Simulation summary

crystal; space group; case; experiment; method; remark; result
NiIr4W5(110) slab; P4/mmm; 7.7 Å thick film; -; SOGGA; -; DOS within ~0.2 eV of EF 0.856 states/eV per atom
rock-salt plutonium monophosphide; -; -; ordered moment 0.77 μB (NaCl type, for Pu, neutron diffraction); PBEsol+SOC; -; "DOS within ~0.4 eV of EF 2.468 states/eV per atom; maximum spin magnetic moment on a single atom 4.344 μB; max. abs. orbital moment on a single atom 2.880 μB"
Co2Pt2SiGe; P4mm; Ni_Co, 12.5% Ni substitution; -; DFT (r2SCAN); -; "DOS within ~0.4 eV of EF 0.518 states/eV per atom; spin polarization P close to the Fermi level -55.43 %; total magnetic moment per cell 5.554 μB; maximum spin magnetic moment on a single atom 1.427 μB"
PtLa2As2(10-10) slab; P6_3/mmc; 11.3 Å thick film; -; hybrid DFT (HSE06); -; work function 3.2 eV
silicon carbide; -; P_Si in a sheet, 2.78% P substitution; -; HISS; -; "calculated largest spacing between adjacent energy levels near the Fermi level 2.337 eV; calculated HOMO-LUMO gap 1.187 eV; total magnetic moment per cell 1 μB; maximum spin magnetic moment on a single atom 0.176 μB"
Al4ZnNi; Fddd; Sn_Al, 1 of 16 replaced; -; DFT (r2SCAN); -; "a-axis length 8.255 angstrom; cell length b 8.257 angstrom; unit-cell parameter c 11.48 angstrom; mean dopant-site bond length (CN = 10) 2.805 angstrom; change in cell volume per atom 1.907 %"
Hf20Pd11Pt; I4/mmm; -; -; DFT (r2SCAN); -; DOS within ~0.4 eV of EF 0.712 states/eV per atom
Ga3In3SSe5; Cm; -; -; SevenNet-l3i5+D3(BJ) (machine-learned potential); without LO-TO splitting; highest optical phonon frequency at Γ 287 1/cm
D022 vanadium trialuminide; -; -; -; WC; -; DOS within ~0.4 eV of EF 0.295 states/eV per atom
AgHfSc; Pnma; -; -; r²SCAN+D3(BJ)-ATM; -; atomic volume 21 Å³ per atom
La4Pt2Pd6Al7Ni; P-42m; far pair; -; TM; -; DOS within ~0.4 eV of EF 0.721 states/eV per atom
PtNiO3; R-3; -; -; DFT (r2SCAN); not the ground state; "calculated largest spacing between adjacent energy levels near the Fermi level 1.548 eV; calculated HOMO-LUMO gap 1.548 eV"
Cd5Pb2Te7; P1; V_Te^{×} (site 7 of 7), 28-atom supercell; -; DFT-PBEsol; -; "average outward displacement of the defect's nearest neighbors -0.313 angstrom; maximum displacement of a host atom from its unrelaxed position 1.404 angstrom"
In2Ag2AuPd2(100) slab; C2/m; 9.1 Å thick film; -; DFT-PBEsol; doubtful: the cells may differ in a second way, such as a distortion that only some of them made, so their differences needn't come from the stated change; work function 4.3 eV
TaMoS3Se; Cm; -; -; r²SCAN+D3(BJ); -; atomic volume 19 Å³ per atom
Sc5Sb4Te(001) slab; I4/m; 5.8 Å thick film; -; DFT-PBEsol; -; surface energy σ 0.6 J/m2
ZnCoFe; -; (110)-oriented film, ≈10-Å-thick layer; -; hybrid DFT (HSE06); -; net spin moment 1.5 μB per atom
RhSrKH6; F-43m; V_Rh^{×}, 36-atom supercell; -; TASK; doubtful; "total magnetic moment per cell 0.479 μB; maximum spin magnetic moment on a single atom 0.064 μB"
hafnium germanate; P2_12_12; -; -; DFT-PBEsol; without LO-TO splitting; highest optical phonon frequency at Γ 770 1/cm
Be2SeTe; I-42d; -; -; SevenNet-l3i5 (machine-learned potential); -; "polycrystalline shear modulus in the Voigt-Reuss-Hill approximation 35.07 GPa; aggregate Young's modulus Y (VRH) 87.16 GPa; elastic stiffness coefficient c11 89.14 GPa; elastic stiffness coefficient c12 39.56 GPa; elastic stiffness coefficient c13 40.18 GPa; elastic stiffness coefficient c33 90.10 GPa"
CdMg2N2(110) slab; I4/mmm; 6.6 Å thick film; -; DFT (LDA); doubtful: it includes the strain energy of another functional's geometry; surface energy σ 0.9 J/m2
NiPt2Co(100) slab; I4/mmm; 7.5 Å thick film; -; DFT-PBEsol; -; "DOS within ~0.2 eV of EF 1.470 states/eV per atom; spin polarization P close to the Fermi level -56.63 %; maximum spin magnetic moment on a single atom 2.039 μB"
Ir4NbMg3; P4/mmm; Sn_Mg (site 3 of 3), 1 of 12 replaced; -; DFT-PBEsol; -; DOS within ~0.4 eV of EF 0.197 states/eV per atom
Cu3Co4(11-20) slab; R-3m; 6.2 Å thick film; -; DFT (r2SCAN); -; work function 4.4 eV